Relaxed structures from a DFT study of the reaction SiH3* → SiH3(g) (desorption of a radical) at a surface Si atom on otherwise H-covered 3C-SiC(001)-2×1

They can include metastable forms and reference structures, such as a clean host or a free molecule. Learned potentials proposed many of the starting structures, and made any amorphous part.

A slab (C48H34Si65), relaxed in r2SCAN+rVV10 with the first 48 atoms held:
147
Lattice="12.311 0 0 0 12.311 0 0 0 22.5" pbc="T T F"
H 1.539 1.739 6
H 4.617 1.739 6
H 7.694 1.739 6
H 10.772 1.739 6
H 1.539 4.416 6
H 4.617 4.416 6
H 7.694 4.416 6
H 10.772 4.416 6
H 1.539 7.895 6
H 4.617 7.895 6
H 7.694 7.895 6
H 10.772 7.895 6
H 1.539 10.572 6
H 4.617 10.572 6
H 7.694 10.572 6
H 10.772 10.572 6
Si 1.539 1.21 7.393
Si 4.617 1.21 7.393
Si 7.694 1.21 7.393
Si 10.772 1.21 7.393
Si 1.539 4.946 7.393
Si 4.617 4.946 7.393
Si 7.694 4.946 7.393
Si 10.772 4.946 7.393
Si 1.539 7.365 7.393
Si 4.617 7.365 7.393
Si 7.694 7.365 7.393
Si 10.772 7.365 7.393
Si 1.539 11.101 7.393
Si 4.617 11.101 7.393
Si 7.694 11.101 7.393
Si 10.772 11.101 7.393
C 0 1.539 8.399
C 3.078 1.539 8.399
C 6.156 1.539 8.399
C 9.233 1.539 8.399
C 0 4.617 8.399
C 3.078 4.617 8.399
C 6.156 4.617 8.399
C 9.233 4.617 8.399
C 0 7.694 8.399
C 3.078 7.694 8.399
C 6.156 7.694 8.399
C 9.233 7.694 8.399
C 0 10.772 8.399
C 3.078 10.772 8.399
C 6.156 10.772 8.399
C 9.233 10.772 8.399
Si 3.09 0 9.526
Si 6.144 0 9.525
Si 9.247 0 9.525
Si 12.299 0 9.526
Si 3.09 3.078 9.457
Si 6.144 3.078 9.457
Si 9.244 3.078 9.457
Si 12.299 3.077 9.455
Si 3.09 6.155 9.527
Si 6.143 6.156 9.528
Si 9.244 6.155 9.528
Si 12.298 6.155 9.526
Si 3.09 9.233 9.457
Si 6.144 9.233 9.457
Si 9.244 9.233 9.457
Si 12.299 9.234 9.455
C 1.539 3.077 10.533
C 7.693 3.08 10.535
C 1.538 9.234 10.532
C 7.693 9.231 10.535
C 1.54 0 10.575
C 4.617 0 10.626
C 7.697 0 10.571
C 10.773 0 10.627
C 4.618 3.079 10.588
C 10.773 3.077 10.585
C 1.538 6.156 10.574
C 4.617 6.156 10.631
C 7.691 6.156 10.579
C 10.771 6.155 10.627
C 4.618 9.232 10.588
C 10.772 9.234 10.585
Si 1.54 1.552 11.623
Si 7.697 1.551 11.62
Si 1.536 4.603 11.62
Si 7.69 4.606 11.63
Si 1.536 7.708 11.62
Si 7.69 7.705 11.631
Si 1.54 10.759 11.623
Si 7.696 10.76 11.62
Si 4.617 1.551 11.716
Si 10.773 1.551 11.717
Si 4.616 4.604 11.722
Si 10.771 4.602 11.715
Si 4.616 7.707 11.722
Si 10.771 7.709 11.715
Si 4.618 10.76 11.716
Si 10.773 10.76 11.717
C 0.021 1.545 12.759
C 3.059 1.546 12.759
C 6.178 1.542 12.753
C 9.215 1.545 12.758
C 0.018 4.609 12.758
C 3.054 4.609 12.756
C 6.171 4.609 12.775
C 9.214 4.607 12.756
C 0.018 7.702 12.758
C 3.054 7.702 12.756
C 6.171 7.702 12.775
C 9.214 7.704 12.756
C 0.021 10.766 12.759
C 3.059 10.765 12.76
C 6.178 10.77 12.753
C 9.215 10.766 12.758
Si 0.349 0 13.789
Si 2.731 0 13.789
Si 6.505 0 13.785
Si 8.886 0 13.788
Si 0.348 3.078 13.805
Si 2.73 3.078 13.805
Si 6.505 3.066 13.803
Si 8.887 3.077 13.804
Si 0.342 6.156 13.785
Si 2.72 6.156 13.775
Si 6.501 6.156 13.83
Si 8.887 6.156 13.777
Si 0.348 9.233 13.805
Si 2.73 9.233 13.805
Si 6.505 9.245 13.803
Si 8.887 9.235 13.804
H 3.441 0 15.094
H 5.791 0 15.088
H 9.596 0 15.092
H 11.95 0.001 15.093
H 5.793 3.035 15.103
H 3.451 3.082 15.103
H 9.605 3.078 15.103
H 11.942 3.078 15.105
H 3.413 6.156 15.086
H 9.588 6.156 15.087
H 11.948 6.155 15.092
H 3.451 9.228 15.103
H 9.606 9.233 15.103
H 11.943 9.233 15.106
H 5.792 9.277 15.103
Si 5.806 6.154 16.095
H 5.021 4.95 16.46
H 5.028 7.361 16.463
H 7.055 6.149 16.906
